DFT-r2SCAN predicts that Ru$_{2}$CoAl$_{4}$ in R$\bar{3}$m, rhombohedral has a density of 6.200 g/cm3, a mean distance to the closest neighbouring atom of 2.503 Å, a unit cell dimension a of 4.144 Å, a c of 19.93 Å and an average distance from the Ru site to its 11 nearest neighbors of 2.625 Å.